First-principles data

We ran r²SCAN+rVV10 on melt-quenched amorphous Sn$_{13.8}$Ga$_{13}$In$_{10.4}$O$_{62.8}$ (remark: a learned potential made the glass) and found that its mass density is 6.284 g/cm^3, its elastic modulus is 111.552 GPa, its average cation coordination is 5.386, its mean nearest-neighbour bond distance is 2.044 Å and its E$_{form}$ is -1.838 eV atom⁻¹.
When melt-quenched amorphous Ta$_{25}$Pb$_{6.2}$O$_{68.8}$ is calculated with r²SCAN+rVV10 (remark: a learned potential made the glass), the mean Born effective charge of oxygen is -2.46 e, the mean Born effective charge of lead is 3.27 e and the mean Born effective charge of tantalum is 5.94 e.
When melt-quenched amorphous FeSiBP (atomic ratio Fe:Si:B:P = 57:20:5:18) is calculated with DFT (r2SCAN) (remark: a learned potential made the glass; this method failed its lab check), the κ$_{L}$(300 K) is 0.78 W/(m·K).
When melt-quenched amorphous Ti$_{18.3}$Zr$_{15}$O$_{66.7}$ is calculated with r²SCAN with HSE06's shift (remark: a learned potential made the glass), the computed optical band gap E$_{g}$ from the Tauc plot is 4.238 eV and the index of refraction at 633 nm is 2.309.